DFT results

Formula	Case	Functional	Remark	¹⁷⁷Hf isotropic hyperfine parameter a<sub>iso</sub> [MHz]	¹⁷⁷Hf dipolar HFC A<sub>dip</sub> (A∥ = A<sub>iso</sub> + 2A_dip) [MHz]
monoclinic HfO<sub>2</sub>	N-Al pair (N<sub>O</sub>–Al<sub>Hf</sub>), charge +3, spin 1/2, on the O site with 3 Hf at a mean 2.08 Å, about C1 symmetry, nucleus: Hf with 6 O at 2.00 to 2.24 Å and 1 N at 2.84 Å, 2.84 Å from the atom with the most spin	PBEsol on HSE06 geometries	the isotropic part lacks core polarization	0.79	1.96